First-principles data

With band alignment in G0W0 (on r2SCAN's bands), we obtain for the (010) face of beta-Mo2NdO8Rb (remark: 4f levels left out) a G0W0 ionization potential of the most stable surface of 7.03 eV and an electron affinity from one-shot GW of 0.97 eV.